Computed values

crystal & system & theory & remark & lowest-energy removal cost among the sites examined, any ligands taken off the surface [eV] \\
\hline
initially bare Ge(100), with buckled dimers (p(2×2)), after adsorbing 7.8 I per nm² & removal of one surface atom as GeI2(g), 1.28 nm² cell & HSE06//r²SCAN+rVV10 & not checked against measurements; a rebuilt layer, which a real surface needn't reach; an upper bound & 0.29 \\
HF-covered 4H-SiC(11$\bar{2}$0) (7.5 HF per nm², starting from the bare surface) & removal of one surface atom as CF4(g), 1.07 nm² cell & RPBE//r²SCAN+rVV10 & not checked against measurements; an upper bound & 11.92 \\